{"formula": "second transition state in the aqueous cleavage of the Si-O bond of Si(OSiH3)2F-OSiH3 (a cluster model of SiO2) by OH⁻ with N(CH3)4⁺", "case": "3 further explicit waters, etchant at 1 mol/L, its parts already together, associative path; at this point: Si-O breaks", "xc": "B3LYP-D4/C-PCM", "Si-O distance (bond to the leaving group) [Å]": 2.405, "magnitude of the imaginary frequency [cm-1]": 158}